Simulation summary

Formula & System & Method & Mean Bader charge of the F bonded to it (before the kick) [e] & Mean Bader charge of the Hf bonded to it (before the kick) [e] & Mean Bader charge of the O bonded to it (before the kick) [e] \\
\hline
hydroxylated monoclinic HfO2(001), with 7.6 bridging OH per nm², then modified (OH replaced by F: 5.7 per nm²) & recoil ejection of HfF from the surface, kick along the outward normal to the group HfF as a whole with ligands that it shared with its neighbours, which has 4 Hf-O, 1 Hf-F and 1 F-Hf bonds to the surface and whose Hf lies 1.16 Å below the highest atom, 1.06 nm² cell at 0 K & DFT (r2SCAN) & -0.76 & 2.65 & -1.29 \\